PBEsol ΔSCF on r²SCAN geometries predicts that the tin–nitrogen complex (SnSi–NSi) in c-Si (charge -1, atom: N with 3 Si at 1.83 to 1.84 Å, part of the defect) (remark: such values missed their lab check; one k-point can split like atoms by about 0.3 eV) has a N 1s core-level binding energy shift relative to substitutional N on the Si site in charge state -1 of -0.08 eV.
r²SCAN + spin-orbit coupling predicts that rhombohedral Rh3Se8 (No. 148) (r2SCAN structure) has a specific Sharvin conductance, (0001) plane of 0.0839 ×10¹⁵ S/m², a specific Sharvin conductance, (10-10) plane of 0.249 ×10¹⁵ S/m², a specific Sharvin conductance, (11-20) plane of 0.246 ×10¹⁵ S/m² and a specific Sharvin conductance, (10-11) plane of 0.209 ×10¹⁵ S/m².
optB88-vdW//r²SCAN+rVV10 gives the reaction phenol → OPh* + H* (by O-H scission) on amorphous Al2O3 film surface with an areal OH density of 7.2/nm² (1.11 nm² cell) (remark: r2SCAN+rVV10 missed its lab check on barriers; a lower path may exist; one patch of a glass that a learned potential made; the slab has a lower form) a saddle-point energy relative to the isolated reactants of -0.56 eV.
LDA predicts that antipolar orthorhombic Pbca HfO2 with an aluminum cation fraction of 6.25% and a compensating oxygen-vacancy concentration of 1.56% of O sites (clamped to the polar phase's (001) plane at 0% biaxial strain, in its own lowest orientation, one quasi-random Hf30Al2O63 cell) (remark: not checked against measurements) has a shortest lattice parameter of the pseudocubic cell of 4.937 Å, an intermediate pseudocubic lattice constant of 4.959 Å and a longest pseudocubic lattice constant of 5.167 Å.
r²SCAN predicts that the nitrogen interstitial (N_i) in monoclinic ZrHfO4 (No. 7) (polar orthorhombic phase, Hf and Zr in alternate (001) planes, charge +1, atom: O with 1 N at 1.41 Å, 2 Zr at 2.13 to 2.26 Å and 1 Hf at 2.62 Å, 1.4 Å from the defect) has a ground-state partial charge on oxygen from Bader analysis of -0.88 e and a change in O Bader charge relative to the perfect crystal of 0.44 e.
scalar-relativistic MP2 gives an isolated pair of neutral Zr and Cd atoms (lowest electronic state found, spin-unrestricted) (remark: unlike r2SCAN's) a net unpaired electron count at an internuclear distance of 0.45 Å of 4 and a net unpaired electron count at an internuclear distance of 0.5 Å of 4.
PBEsol predicts that the polar o-phase of HfO2 (Pca2_1) with Si substituting 3.12% of the cations and 3.12% of the O sites left vacant without charge compensation (stress-free, one quasi-random Hf31SiO62 cell) (remark: not checked against measurements) has a ⟨ε^S⟩, static relative permittivity of 22.7, an average high-frequency dielectric constant ε_∞ of 5.57, an ε_aa(0) at fixed strain, a being the long axis of 20.3, a constant-strain static dielectric constant, b-axis component of 25.0 and a static dielectric constant parallel to the polarization axis c at constant strain of 22.9.
scalar-relativistic r²SCAN gives a two-atom system of uncharged Ni and In in free space (lowest electronic state found, positive if the In end is positive) a dipole moment at a separation of 1.3 Å of -0.90 D, a dipole moment at a separation of 1.4 Å of 0.74 D, a dipole moment at a separation of 1.5 Å of 0.61 D, a dipole moment at a separation of 1.6 Å of 0.44 D, a dipole moment at a separation of 1.8 Å of 0.08 D and a dipole moment at a separation of 2 Å of -0.28 D.
CCSD(T)//ωB97X-D3(BJ) predicts that the gas-phase dissociative electron attachment e⁻ + TeMe(SMe) → TeMe⁻ + SMe (remark: not checked against measurements) has a thermodynamic threshold (T = 0 K) of 0.45 eV.
HSE06 on r²SCAN geometries predicts that an extra Ge atom in amorphous Al2O3 (mean over cells' lowest sites) (remark: not checked against measurements; a learned potential made the glass) has an E(4+/2+) - E_VBM of 1.89 eV and an E(2+/0) - E_VBM of 3.77 eV.
rev-vdW-DF2 predicts that N2 on a NiSi(010) surface terminated by both Ni and Si atoms (indexed with b < a < c) has a shortest N–Ni bond length between adsorbate and surface of 1.88 Å and an internal N-N bond length of the adsorbate of 1.11 Å.
r²SCAN+rVV10 predicts that polar orthorhombic (Pca21) HfO2 with Ti on 6.25% of the cation sites ((111) film at +1% biaxial strain, one quasi-random Hf30Ti2O64 cell, uniform polarization reversal with the polar and spacer layers swapping roles) (remark: this method missed its lab check; real films switch at far lower fields) has an intrinsic E_c from the steepest slope of the path (forward) of 11.9 MV/cm and a homogeneous-switching coercive field from the path's steepest slope, backward of 12.0 MV/cm.
ωB97X-D3(BJ) predicts that gaseous Ta(vinyl)F4 (name: tetrafluoro(vinyl)tantalum) has a q_Hirshfeld(Ta) of 0.94 e, a vinyl group Hirshfeld charge of -0.08 e, a Hirshfeld q_min(F) of -0.22 e and a Hirshfeld charge of the most positive fluorine atom of -0.21 e.
PBE0-D3(BJ)//ωB97X-D3(BJ) predicts that the gas-phase dissociative electron attachment e⁻ + InMe2(CF3) → InMe(CF3) + CH3⁻ (remark: not checked against measurements) has a thermodynamic threshold (T = 0 K) of 2.68 eV.
PBEsol on r²SCAN+rVV10 geometries gives a shorted BaTiO3-based FeCAP (P4mm phase, (001) orientation) with Pt(001) electrodes (17 cation planes thick, ending in BaO, at -3% biaxial strain, fcc Pt strained to fit the film, single domain) (remark: not checked against measurements; an interface reacted) an out-of-plane electric field E_film (negative if opposed to the polarization P) of 0.8 MV/cm.
r²SCAN+rVV10 predicts that AlCl3 on clean 4H-SiC(11-20) (coverage 0.93 per nm², intact) (remark: this method missed its lab check; counts from the monomer, though the vapour can be largely dimers) has an energy of adsorption, negative when adsorption is favorable of -3.62 eV.